Simulation summary

When arsenic dissolved at low concentration in A15 Mo3Ge (Pm-3n) is calculated with r2SCAN (remark: it replaces Ge; with a chemical potential of -0.62 eV for the replaced atom), the ΔH_sol (elemental solute reference) is -0.14 eV.

When K on Rb's site in Rb2PtCl6 (Fm-3m) (in the growth that favours it most) is calculated with r2SCAN+rVV10 with HSE06 band edges, the formation energy with the Fermi level at midgap is 0.13 eV.

We ran r2SCAN with HSE06 band edges on H vacancy in cotunnite-type CaH2 (Pnma) (site 4c at 0.36 0.25 0.43) (remark: further charges may be stable) and found that its unpaired-spin count for q = +1 is 0.00, its unpaired-spin count for q = 0 is 1 and its unpaired-spin count for q = -1 is 0.00.

When magnesium aluminum oxide(11-20) (P3m1) (half a plane of AlO2 termination above MgAlO2, from the bulk band edges) is calculated with r2SCAN, the conduction band minimum below the vacuum level is 1.0 eV.

When bismuth(III) selenide(4 0 -1) (C2/m) (Se termination above Bi, Se, Bi and Se, from the bulk band edges) is calculated with HSE06, the conduction band minimum below the vacuum level is 4.5 eV.

When Sn on In's site in InAl7N8 (Cm) (in equilibrium with the phases into which the crystal would decompose) is calculated with r2SCAN with HSE06 band edges (remark: further charges may be stable), the formation energy with the Fermi level at midgap is 0.05 eV.

We ran r2SCAN on the (101) surface of Y2CoGa8 (P4/mmm) (ending in Ga over Ga and Y and, on the other side, ending in Ga over Y) and found that its average surface formation energy is 1.26 J/m2 and its mean surface stress (fxx + fyy)/2 (tension positive) is 1.4 N/m.

When a configurationally random alloy of MoxNb1−xSe2 (x = 0.75) (R3m) is calculated with r2SCAN+rVV10, the volume is 21 Å³ per atom.

When Cs3NaPt2(CN)8·3H2O(0 1 0) (C2/c) (Pt2C8N6 termination above 2 N) is calculated with r2SCAN+rVV10, the surface energy is 0.3 J/m2.

We ran r2SCAN on the (0 0 1) face of Fe5Al2Si (iron aluminum silicide) (I4/mmm) (2 Fe termination above FeSi) and found that its workfunction is 3.9 eV.

We ran r2SCAN with HSE06 band edges on the point defect Cr_i in cubic dysprosia (growth conditions most conducive to defect formation) (remark: further charges may be stable) and found that its defect formation energy ΔHD,q (q = 0, EF = EV) is 5.05 eV.

We ran r2SCAN on a small hole polaron in α-pentalithium aluminate and found that its trapping energy E_trap is 0.85 eV, its level position above the VBM is 2.21 eV, its lattice distortion energy is 1.36 eV and its hopping barrier is 0.38 eV.